Q: What does r2SCAN give for an In atom (bonded to 5 O; 2.58 Å from the defect) at interstitial H (charge +1; as a hydroxyl; nearest metals In at 2.6 Å, In at 2.6 Å, Zn at 2.8 Å, In at 2.8 Å and Zn at 3.0 Å) in amorphous InGaZnO4 of low density (4.75 g/cm³) (remark: such values missed their lab check, which had only other elements; a learned potential made the glass)?
A: The ¹¹⁵In NQCC (C_Q) is -177 MHz and the electric field gradient asymmetry parameter is 0.85.